Q: What does r2SCAN give for MgCdZnAs2 in P3m1?
A: The volume is 21.0 Å^3/atom.

Q: What does r2SCAN+rVV10 give for Ba2AgBi in Fm-3m?
A: The ρ is 6.76 g cm⁻³, the energy above the convex hull of competing phases is 48 meV per atom and the crystal binding energy relative to isolated atoms is 3.33 eV/atom.

Q: What does HSE06 give for Ac2O2(O2) in C2/m?
A: The calculated electronic band gap is 5.02 eV.

Q: What does r2SCAN give for the (1 1 2) surface plane of Be2 N8 Si5 in P-42m, no. 111 (remark: may be polar)?
A: The surface energy γ is 3.32 J/m^2.

Task: estimate the AMSET without the carriers' screening of phonons (r2SCAN's bands fitted to HSE06's, with spin-orbit coupling) result for rhombohedral GeTe (temperature: 900, bands: hse06, carriers: electrons, doping: 19).
Answer: intrinsic electron–polar-phonon scattering rate at 900 K 50.4 per ps and Seebeck coefficient calculated with AMSET at 900 K and an electron concentration of 10¹⁹ cm⁻³ -384 μV K⁻¹

Task: estimate the r2SCAN+rVV10, from the Fermi surface result for Cs6Rb2Pd in Fm-3m.
Answer: direction-averaged plasma frequency 1.69 eV

Task: estimate the BSE on r2SCAN result for ordered Sr0.5Ca0.5O2 in C2/m, no. 12.
Answer: oxygen K-edge XANES linear dichroic signal 15.66 Mb and BSE core-exciton binding energy of the first O K-edge peak 4.1 eV

Task: estimate the Boltzmann equation in r2SCAN result for ordered CsGe0.75Si0.25 in P-43n, no. 218 (temperature: 300).
Answer: Tr(κ_L)/3 at 300 K from DFT (r2SCAN) and the Boltzmann transport equation 0.34 W m-1 K-1, lattice contribution to the thermal conductivity along the least conducting axis at 300 K, calculated by solving the BTE with the r²SCAN functional 0.34 W m-1 K-1, r2SCAN Boltzmann-transport lattice thermal conductivity anisotropy (highest/lowest direction) at 300 K 1.00 and mean phonon Γ/ω (r2SCAN, 300 K) 5.3 %